First-principles data

formula, case, method, remark, result
an N vacancy with added 2 F near the interface of SiO2 on GaN(1-100), 0.5 Å into the GaN from interface 1, DFT (r2SCAN), one site in one model; includes a wider rearrangement of the stack; the carrier is trapped on other atoms nearby; its depth differs with its charge; not checked against measurements, binding energy (positive if bound) relative to 2 free F atoms (Fermi level at the CBM of GaN) 10.23 eV
interfacial As-vacancy–2F complex at the Al₂O₃/GaAs(001) interface with Ga termination, "1.7 Å into the GaAs from interface 1, the upper cation-terminated (001) face of GaAs against Al2O3", HISS, one site in one model; the defect moves or rebonds away from this site; includes a wider rearrangement of the stack; a lower state of another sort isn't counted; not checked against measurements, binding energy (positive if bound) relative to 2 free F atoms (charge +1 before and after) 10.02 eV; binding energy (positive if bound) relative to 2 free F atoms (Fermi level at the VBM of GaAs) 10.02 eV; binding energy (positive if bound) relative to 2 free F atoms (Fermi level at mid-gap of GaAs) 10.02 eV